Computed values

When the gas-phase reaction Al(CH3CH(CH2)CH3)2F → Al(CH3CH(CH2)CH3)F + CH3CH(CH2)CH3 is calculated with ωB97M-V//PBE0-D3(BJ) (remark: not checked against measurements), the enthalpy of reaction at 298 K is 338.2 kJ/mol.
When a free-standing wire, 0.42 nm across and running along [100], of nickel monosilicide in Pnma (6 atoms per repeat, as Ni3Si3) is calculated with RPBE on rescaled r2SCAN geometries (remark: partly reconstructed from the ideal cut), the broadened density of states at the Fermi level (EF in the band gap) is 0.0584 states/(eV atom).
When an O atom (bonded to 2 In and 2 Zn; 4.00 Å from the defect) at interstitial H (charge +1; as a hydroxyl; nearest metals Ga at 2.5 Å, Zn at 2.5 Å, Zn at 2.5 Å, Zn at 2.6 Å and Ga at 3.0 Å) in amorphous InGaZnO₄ (a-InGaZnO₄) is calculated with r2SCAN meta-GGA (remark: not checked against measurements; a learned potential made the glass; without the cell's charged background, about 0.2 eV higher per unit of positive charge; with the core hole its sign may differ), the ΔEB(O 1s, initial state) with respect to the pristine-film O average is 0.34 eV and the O 1s binding energy shift without final-state effects, relative to the same atom in the absence of the defect is 0.19 eV.
When a C atom (bonded to 1 C at 1.69 Å and 3 Si at 1.90 to 1.91 Å; 0.0 Å from the defect's centre; at the interface at the Si face (0001) of 4H-SiC) at a C dangling bond (backed by three Si, a C adatom over a second-layer C) (charge +1; at the interface at the Si face (0001) of 4H-SiC) in a stack of SiO2 on the polar faces of 4H-SiC (model 2) is calculated with PBEsol ΔSCF on HSE06 geometries (remark: atoms' shifts narrowly missed their lab check; one small model of the interface), the shift in the carbon 1s core-electron binding energy from its mean inside the pristine 4H-SiC is 2.03 eV, the initial-state part of ΔEB(C 1s) w.r.t. the mean EB of interior sites in 4H-SiC with the defect absent is 2.34 eV and the screening term in ΔEB(C 1s), with the mean line inside the defect-free 4H-SiC taken as zero is -0.31 eV.